First-principles data

lanthanum ytterbium oxide perovskite, (100)-oriented surface, 12.0 Å film; PBEsol; computed band gap: 0.00 eV
Mn2GeI6 [P-31m]; rVV10 (remark: not the ground state); computed band gap: 1.37 eV
ordered Si1.5Ge0.5C [Cm, No. 8]; LDA; computed band gap: 0.00 eV
Ag5Au3Ti6 [Amm2, No. 38]; PBEsol; computed band gap: 0.00 eV
In2Ir [I4/mcm, No. 140], (101)-oriented surface, 6.4 Å film; HSE06; computed band gap: 0.00 eV
ordered Zn0.5Cd0.5S [Pm, No. 6]; HSE06; computed band gap: 2.60 eV
Ni5Rh4, (100)-oriented film, about 8 Å thick ({110} on the underlying cubic axes), with Co for the outermost Ni; PBEsol; computed band gap: 0.00 eV
Y4SiSe3 [I4/mmm], (100) surface, 8.6 Å film; HSE06; computed band gap: 0.00 eV
Pt2TiZn2 [C2/m, No. 12], (001)-oriented surface, 13.3 Å film; HSE06; computed band gap: 0.00 eV
GaGeMg4Pt2 [P-6m2, No. 187]; HSE06; computed band gap: 0.00 eV
ordered Si0.5Sn0.5 [P4322, No. 95]; MS1; computed band gap: 0.32 eV
AlMnSi [I4mm, No. 107], (110)-oriented surface, 4.2 Å film; rVV10; computed band gap: 0.00 eV
lithium thioindate (LiInS2) [Pna21, No. 33]; r2SCAN; computed band gap: 2.76 eV [observed: band gap = 3.57 eV (298 K)]
Mg5Ta4 [I4/mmm, No. 139]; SG4; computed band gap: 0.00 eV
CaNiGe [P4/nmm], (100) surface, 12.4 Å film; r2SCAN; computed band gap: 0.00 eV
FNa3Te [Pm-3m, No. 221]; M06-HF; computed band gap: 7.81 eV